First-principles data

Compound & Space group & System & Theory & Remark & Formation energy [eV] \\
\hline
GeSiO4 & Cmmm & neutral O vacancy defect (Vac_{O}) (next to 2 Ge and 1 Si), relative to the pure elements, supercell of 24 atoms & r2SCAN+rVV10 & doubtful: it includes the strain energy of another functional's geometry & 5.32 \\
GeSi5N8 & R-3m & neutral Si vacancy (4-fold site), 28-atom cell, from the pure elements & PBE & - & 9.64 \\
Hf3ZrCN3 & Pmm2 & neutral Zr vacancy defect (Vac_{Zr}), relative to the pure elements, supercell of 32 atoms & PBEsol & - & 4.45 \\
CoNi3Si8 & Pmmm & neutral interstitial C (C_{i}), relative to the pure elements, supercell of 24 atoms & PET-OMat-S (machine-learned potential) & - & 3.57 \\
HfSnTe3S & Pm & neutral S-on-Sn antisite (S_{Sn}), relative to the pure elements, supercell of 24 atoms & PBE+D3(BJ) & - & 1.00 \\
Sn5SiGe6 & P31m & neutral Ge vacancy defect (Vac_{Ge}) (site 3 of 3), relative to the pure elements, supercell of 36 atoms & r2SCAN & doubtful: it includes the strain energy of another functional's geometry & 2.39 \\
NbMoCN & P3m1 & neutral Nb vacancy defect (Vac_{Nb}), relative to the pure elements, supercell of 36 atoms & MACE-MPA-0 (machine-learned potential) & - & 2.28 \\
chalcopyrite CuInSe2 & I-42d & neutral Cu-on-In antisite, 32-atom cell, from the pure elements & PBEsol & - & 1.13 \\
In6PAs3Sb2 & P3m1 & neutral P-on-As antisite (P_{As}) (site 3 of 3), relative to the pure elements, supercell of 36 atoms & PBE & - & 0.07 \\
ZnAl2 & P-3m1 & neutral Zn vacancy defect (Vac_{Zn}), 24-atom supercell, Zn-rich conditions & PBE & doubtful: it includes the strain energy of another functional's geometry & 0.32 \\
Zn3S2Se & P3m1 & neutral Zn vacancy defect (Vac_{Zn}) (site 2 of 6), relative to the pure elements, supercell of 36 atoms & PBE+D3 & doubtful: it includes the strain energy of another functional's geometry & 3.55 \\
Mn3SeTe2 & P-3m1 & neutral Te-on-Se antisite (Te_{Se}), relative to the pure elements, supercell of 24 atoms & LDA & doubtful: it includes the strain energy of another functional's geometry & 0.73 \\
PdInSn & P3m1 & neutral Sn-on-In antisite (Sn_{In}), relative to the pure elements, supercell of 27 atoms & PBE & - & -0.04 \\
Sn2GeSi & P3m1 & neutral Ge-on-Si antisite (next to 1 Ge and 3 Sn), 32-atom cell, from the pure elements & LAK & doubtful: it includes the strain energy of another functional's geometry & -0.18 \\
TiSi3C4 & R3m & neutral H interstitial, 32-atom cell, from the pure elements & PET-OMat-S (machine-learned potential) & - & 0.15 \\
Ag2AlGaTe4 & I-4 & neutral Al vacancy, 32-atom cell, from the pure elements & PET-OMAD-S+D3(BJ) (machine-learned potential) & - & 2.09 \\
antifluorite diiridium phosphide & - & neutral interstitial O (O_{i}), 24-atom supercell, P-rich conditions & r2SCAN & - & 2.01 \\
Ag9InGaBi & P3 & neutral Ag self-interstitial (Ag_{i}), relative to the pure elements, supercell of 36 atoms & r2SCAN+D4 & doubtful: it includes the strain energy of another functional's geometry & 0.18 \\
VNbCN & P3m1 & neutral interstitial H (H_{i}), (0001) biaxial strain ε = -1.5%, 36-atom cell, relative to the pure elements & WC & doubtful: it includes the strain energy of another functional's geometry & 1.11 \\
Pb4S2SeTe & P-1 & neutral Se vacancy defect (Vac_{Se}), relative to the pure elements, supercell of 32 atoms & r2SCAN & doubtful: it includes the strain energy of another functional's geometry & 2.47 \\
MgCoO2 & Pmn21 & neutral Co-on-Mg antisite (Co_{Mg}), relative to the pure elements, supercell of 32 atoms & PBE & not the ground state & 3.97 \\
Mg3CTe & Pm-3m & neutral C vacancy, 40-atom cell, from the pure elements & SevenNet-l3i5 (machine-learned potential) & - & 0.77 \\
GeSi2N4 & Cc & neutral Li interstitial, 28-atom cell, from the pure elements & PBE+D3(BJ) & doubtful: it includes the strain energy of another functional's geometry & 3.46 \\
molybdenum disulfide & - & neutral S-on-Mo antisite (S_{Mo}) in a sheet, in-plane biaxial strain ε = +1.5%, 36-atom cell, S-rich limit & PBE & doubtful: it includes the strain energy of another functional's geometry & 3.69 \\